Simulation summary

According to r²SCAN, orthorhombic Ba₅Nb₂O₁₀ (No. 36) has a calculated VBM–CBM gap of 3.20 eV.
According to QSGW, monoclinic Zn₂TeO₅ (No. 15) has a calculated VBM–CBM gap of 5.14 eV.
At the GW (G0W0 from r²SCAN) level, NdSc3Zr4O14 (R-3m) (remark: 4f levels left out) shows a calculated VBM–CBM gap of 4.20 eV.
At the r²SCAN+rVV10 level, HoRuGa3 (Pm-3m) (remark: 4f levels left out) shows a calculated VBM–CBM gap of 0.00 eV.
According to r²SCAN, orthorhombic Sr₂Ni₉Ge (No. 65) has a calculated VBM–CBM gap of 0.00 eV.
According to r²SCANh, tetragonal Cu₂InBSe₄ (No. 121) has a calculated VBM–CBM gap of 0.76 eV.
According to HSE06, chalcopyrite CuBSe₂ has a calculated VBM–CBM gap of 2.39 eV.
According to an optimally tuned hybrid with spin-orbit coupling, orthorhombic AgCdVO₄ (No. 62) has a calculated VBM–CBM gap of 4.86 eV.
At the HSE06 level, Ca2NiWO6 (P21/c) shows a calculated VBM–CBM gap of 4.23 eV.
According to HSE06, monoclinic Sr₂La₂O₅ (No. 9) has a calculated VBM–CBM gap of 5.34 eV.
According to HSE06, triclinic Ag₈RuSb₇S₈ (No. 1) has a calculated VBM–CBM gap of 0.76 eV.
According to HSE06, monoclinic CaV₂O₆ (No. 12) has a calculated VBM–CBM gap of 4.50 eV.
At the HSE06 level, trigonal ZrSn₂O₆ (No. 162) shows a calculated VBM–CBM gap of 5.12 eV.
According to HSE06, perovskite NdGaO₃ (remark: 4f levels left out) has a calculated VBM–CBM gap of 5.60 eV. When NdGaO3 (Pnma) is measured, the band gap is 3.8 eV (single crystal).
At the HSE06 level, orthorhombic KLuZnSe₃ (No. 63) shows a calculated VBM–CBM gap of 3.13 eV.
At the DD-r²SCANH with spin-orbit coupling level, rhombohedral Ba₂CuO₂Br (No. 166) shows a calculated VBM–CBM gap of 4.97 eV.